GaN2Sc [C2/m] / r²SCAN / average distance from the Ga site to its 6 nearest neighbors 2.173 Å
Ga2Ge2O7 [C2/m] / HSE06 / average distance from the Ga site to its 6 nearest neighbors 2.016 Å